Calculated properties

(1 0 0)-oriented rutile O₂Sn surface (P4₂/mnm), t_film = 11.9 Å
functional: GGA-PBEsol
average nearest-neighbor distance: 2.045 Å
distance between the top and bottom atomic planes of the slab: 11.70 Å
shortest interatomic distance: 2.013 Å

(0 1 0)-oriented AgCo₂NaO₄ surface (C2/m), t_film = 5.7 Å
functional: GGA-PBEsol
average nearest-neighbor distance: 1.970 Å
distance between the top and bottom atomic planes of the slab: 5.425 Å
shortest interatomic distance: 1.819 Å

(1 0 1)-oriented ThCr2Si2-type Co₂P₂Sr surface, t_film = 7.1 Å
functional: GGA-PBEsol
average nearest-neighbor distance: 2.328 Å
distance between the top and bottom atomic planes of the slab: 6.013 Å
shortest interatomic distance: 2.104 Å

(1 0 0)-oriented AsLiN₄NaP surface (I-4), t_film = 4.9 Å
functional: GGA-PBEsol
average nearest-neighbor distance: 1.789 Å
distance between the top and bottom atomic planes of the slab: 4.089 Å
shortest interatomic distance: 1.603 Å

PdSe2 (Pa-3), (100) surface, 6.2 Å film
functional: LDA
average nearest-neighbor distance: 2.452 Å
distance between the top and bottom atomic planes of the slab: 4.587 Å
shortest interatomic distance: 2.432 Å

beta-tin Si (I41/amd), (001) surface, 4.0 Å film
functional: LDA
average nearest-neighbor distance: 2.384 Å
distance between the top and bottom atomic planes of the slab: 2.491 Å
shortest interatomic distance: 2.373 Å

(0 1 0)-oriented AlAs₃GaIn₃N₂ surface (Cm), t_film = 3.9 Å
functional: GGA-PBE
average nearest-neighbor distance: 2.127 Å
distance between the top and bottom atomic planes of the slab: 4.165 Å
shortest interatomic distance: 1.826 Å

(1 0 0)-oriented GeNiPd surface (P4/nmm), t_film = 5.4 Å
functional: GGA-PBEsol
average nearest-neighbor distance: 2.378 Å
distance between the top and bottom atomic planes of the slab: 3.671 Å
shortest interatomic distance: 2.325 Å

(0 1 0)-oriented CMo₂ surface (Pbcn), t_film = 9.0 Å
functional: GGA-PBEsol
average nearest-neighbor distance: 2.065 Å
distance between the top and bottom atomic planes of the slab: 7.601 Å
shortest interatomic distance: 2.021 Å

LuS₆V (Pm), 2D slab, 1 monolayer
functional: PBE+D3(BJ)
average nearest-neighbor distance: 2.274 Å
vertical distance between the top and bottom atoms: 6.181 Å
a: 3.348 Å
unit-cell parameter b: 5.023 Å

(1 1 0)-oriented B2 IK surface, t_film = 9.2 Å
functional: GGA-PBE
average nearest-neighbor distance: 3.703 Å
distance between the top and bottom atomic planes of the slab: 6.193 Å
shortest interatomic distance: 3.651 Å

(1 1 0)-oriented MgSe₂Sr surface (P4/mmm), t_film = 14.8 Å
functional: r²SCAN
average nearest-neighbor distance: 2.831 Å
distance between the top and bottom atomic planes of the slab: 12.24 Å
shortest interatomic distance: 2.619 Å

Ta5VC6 (C2/m), (100) surface, 19.8 Å film
functional: LDA
average nearest-neighbor distance: 2.132 Å
distance between the top and bottom atomic planes of the slab: 17.63 Å
shortest interatomic distance: 2.027 Å

(1 0 0)-oriented PdSi surface (P4/nmm), t_film = 13.6 Å
functional: GGA-PBE
average nearest-neighbor distance: 2.456 Å
distance between the top and bottom atomic planes of the slab: 11.69 Å
shortest interatomic distance: 2.413 Å

(1 0 0)-oriented GaIn₂N₆Sc₃ surface (C2/m), t_film = 4.8 Å
functional: GGA-PBE
average nearest-neighbor distance: 2.134 Å
distance between the top and bottom atomic planes of the slab: 3.562 Å
shortest interatomic distance: 2.066 Å

(0 1 0)-oriented Ge₂NbTi surface (Cmmm), t_film = 9.4 Å
functional: GGA-PBEsol
average nearest-neighbor distance: 2.605 Å
distance between the top and bottom atomic planes of the slab: 7.021 Å
shortest interatomic distance: 2.585 Å

InGaTe2 (P63mc), sheet, 3 layers
functional: PBE+D3(BJ)
average nearest-neighbor distance: 2.690 Å
vertical distance between the top and bottom atoms: 22.44 Å
avg. interlayer spacing: 8.559 Å

(10-10)-oriented 1T-IrTe₂ surface, t_film = 10.2 Å
functional: GGA-PBE
average nearest-neighbor distance: 2.603 Å
distance between the top and bottom atomic planes of the slab: 8.647 Å
shortest interatomic distance: 2.563 Å

(0 0 1)-oriented rutile HfO₂ surface, t_film = 11.2 Å
functional: GGA-PBEsol
average nearest-neighbor distance: 2.008 Å
distance between the top and bottom atomic planes of the slab: 9.644 Å
shortest interatomic distance: 1.935 Å

(0 1 0)-oriented IrSiTa surface (Pnma), t_film = 7.6 Å
functional: GGA-PBE
average nearest-neighbor distance: 2.477 Å
distance between the top and bottom atomic planes of the slab: 6.113 Å
shortest interatomic distance: 2.352 Å

(1 0 0)-oriented MnP-type TeZr surface, t_film = 7.4 Å
functional: GGA-PBE
average nearest-neighbor distance: 2.859 Å
distance between the top and bottom atomic planes of the slab: 7.832 Å
shortest interatomic distance: 2.826 Å

(1 0 0)-oriented AlCo₂Pt surface (I4/mmm), t_film = 9.1 Å
functional: GGA-PBEsol
average nearest-neighbor distance: 2.502 Å
distance between the top and bottom atomic planes of the slab: 7.303 Å
shortest interatomic distance: 2.439 Å

(0 1 0)-oriented PdPtSi₂ surface (Pmc2₁), t_film = 18.0 Å
functional: r²SCAN
average nearest-neighbor distance: 2.409 Å
distance between the top and bottom atomic planes of the slab: 16.85 Å
shortest interatomic distance: 2.377 Å

BiNbTe4 (Pmn21), (100) surface, 5.7 Å film
functional: GGA-PBEsol
average nearest-neighbor distance: 2.737 Å
distance between the top and bottom atomic planes of the slab: 4.812 Å
shortest interatomic distance: 2.603 Å

YInN2 (P4/mmm), (110) surface, 9.5 Å film
functional: GGA-PBEsol
average nearest-neighbor distance: 2.311 Å
distance between the top and bottom atomic planes of the slab: 7.166 Å
shortest interatomic distance: 2.276 Å

(1 1 0)-oriented Cs₂NiO₂ surface (I4/mmm), t_film = 9.2 Å
functional: GGA-PBEsol
average nearest-neighbor distance: 2.204 Å
distance between the top and bottom atomic planes of the slab: 6.120 Å
shortest interatomic distance: 1.684 Å

(0 1 0)-oriented Ge₅SSeTe₃ surface (Cm), t_film = 4.1 Å
functional: GGA-PBE
average nearest-neighbor distance: 2.631 Å
distance between the top and bottom atomic planes of the slab: 2.325 Å
shortest interatomic distance: 2.429 Å

(0001)-oriented ilmenite CdO₃Sn surface, t_film = 10.0 Å
functional: GGA-PBEsol
average nearest-neighbor distance: 2.087 Å
distance between the top and bottom atomic planes of the slab: 7.943 Å
shortest interatomic distance: 2.042 Å

(0 1 0)-oriented GeNi₂Si surface (Pmn2₁), t_film = 15.8 Å
functional: GGA-PBEsol
average nearest-neighbor distance: 2.301 Å
distance between the top and bottom atomic planes of the slab: 14.94 Å
shortest interatomic distance: 2.246 Å

(1 0 0)-oriented BaCuFTe surface (P4/nmm), t_film = 6.5 Å
functional: LDA
average nearest-neighbor distance: 2.517 Å
distance between the top and bottom atomic planes of the slab: 4.666 Å
shortest interatomic distance: 2.483 Å

Hf₂S₄SeTe₃Zr₂, 2D slab
functional: GGA-PBE
average nearest-neighbor distance: 2.650 Å
vertical distance between the top and bottom atoms: 3.829 Å
a: 7.566 Å
unit-cell parameter b: 13.11 Å
mean bond length at the Se site for 3-fold coordination: 2.679 Å
mean bond length at the Te site for 3-fold coordination: 2.910 Å

ε-Ag3Sn (Pmmn), (100) surface, 9.8 Å film
functional: GGA-PBE
average nearest-neighbor distance: 2.963 Å
distance between the top and bottom atomic planes of the slab: 7.404 Å
shortest interatomic distance: 2.941 Å